Simulation summary

K3UCl6 (P21/c, monoclinic)
functional: r2SCAN+U
electron density-of-states effective mass: 11 m0
N_C (300 K): 9.3e+20 per cm³
separation between the lowest conduction band and the next one of the same spin: 0.00 eV
E_CBM(opposite spin) − E_CBM: 0.09 eV
m*_DOS,h: 35 m0
effective density of states in the valence band at room temperature: 5.3e+21 per cm³

YMg3Au2 (Pmc21, orthorhombic)
functional: r2SCAN
average volume per atom: 21.3 A^3/atom

La6Cu5Au (Immm, orthorhombic)
functional: r2SCAN
ρλ product along the least favorable axis: 14.5 ×10⁻¹⁶ Ω m²

SrAg2Zn9 (R-3m, rhombohedral)
functional: r2SCAN
absorption cross section per unit volume of a small sphere in water from 400 to 700 nm: 10 μm²/μm³
absorption cross section per unit volume of a small sphere in water from 700 to 1350 nm: 3.4 μm²/μm³